First-principles data

| compound | case | method | remark | result |
|---|---|---|---|---|
| polar orthorhombic ZrO₂ with Ti substituting for 6.25% of the cations | (001) epitaxial film, biaxial strain of +3%, alloy modelled by one Zr₃₀Ti₂O₆₄ SQS, spatially uniform switching via a tetragonal structure | r2SCAN+rVV10 | not checked against measurements; the tetragonal structure is no minimum here, so the path may pass by others | energy difference between the reversed and initial states at fixed dopant positions 4.0 meV per formula unit; Ps along c (ΔP/2) 35.6 μC cm⁻² |
| initially bare rutile SnO2(110), after adsorbing 3.1 HCl per nm² | 1.29 nm² cell | r2SCAN+rVV10 | sensitive to the slab's thickness | ⟨q_Bader⟩ before modification, surface Sn sites taking up 1 added Cl 2.53 e; ⟨q_Bader⟩ after modification, surface Sn coordinated by 1 added Cl 2.53 e; initial mean bond distance to back-bonded O neighbors, intact bonds, for surface Sn that takes up 1 added Cl 2.035 angstrom; mean d(Sn–O) of intact back bonds, post-modification, surface Sn with 1 added Cl 2.080 angstrom |
| otherwise clean (2×1)-Si(001) with a lone C atom right below the active site | reaction BH2* → BH* + H* (decomposition of an adsorbed fragment; the group's H moves to a surface Si atom that is three or more bonds from its site, and its B atom bonds to a surface Si atom that is two bonds from its site) at the two atoms of one dimer (Si-BH2 and Si-H), lateral cell area of 2.36 nm² | r2SCAN+rVV10 | the surface rearranged as it relaxed | H-Si internuclear distance across the new bond in the optimized product structure 1.49 angstrom; B-Si internuclear distance across the new bond in the optimized product structure 2.03 angstrom |
| F-terminated m-HfO₂(-111) (18.3 F nm⁻²) | surface Hf atom (bonded to 4 O and 4 F; 2.4 Å below the adsorbate-free surface's top heavy atom; one of 3 alike) beside intact adsorbed SiMe3(NMe2), adsorption density 0.76 nm⁻² | PBEsol ΔSCF on r2SCAN+rVV10 geometries | its lab check passed, but had no case like this; the surface is metastable, as it has a lower form; a bond of the surface opens; less sure for a transition metal in a compound | XPS chemical shift of Hf 4f7/2 from the substrate component 0.84 eV |
| amorphous In2O3 | O atom (bonded to 4 In at 2.11 to 2.36 Å), defect-free, quenched sample 2 | r²SCAN | such values missed their lab check; a learned potential made the glass | oxygen-17 quadrupolar coupling C_Q 3.91 MHz; electric field gradient asymmetry parameter 0.75 |
| C₂H₂ adsorbate on the Si/Ti-terminated Ti₅Si₃(0001) facet | - | rev-vdW-DF2 | the program warned about an electronic state | d(C_ads–Si_surf), shortest 1.95 angstrom; d(C_ads–Ti_surf), shortest 2.09 angstrom; longest C-H bond length in the adsorbate 1.11 angstrom; C–C bond length in the adsorbate 1.42 angstrom |
| the reaction CH3NH* → CH2NH* + H* on Hf/N-terminated HfN(100) | - | harmonic transition-state theory on optB88-vdW//rev-vdW-DF2 | the same calculation in rev-vdW-DF2 missed its lab check on barriers; the program warned about an electronic state | log10 of the forward rate coefficient in s⁻¹ at 200 °C 5.8; log10 of the forward rate coefficient in s⁻¹ at 300 °C 7.1; log10 of the forward rate coefficient in s⁻¹ at 400 °C 8.0; log10 of the reverse reaction rate per site in s⁻¹ at unit coverages and 300 °C 5.7 |
| ruthenium (0001) bearing a complete H adlayer in the fcc positions | Si atom (in I3Si; bonded to 3 I, and to Ru of the surface) of reacted SiI4 (split into I3Si (on Ru) and I (on Ru)), adsorption density 0.99 nm⁻² | PBEsol ΔSCF on r2SCAN+rVV10 geometries | its lab check passed, but had no case like this; other products may be lower | silicon 2p3/2 electron binding energy below the Fermi level after calibration against a single experimental peak 100.90 eV |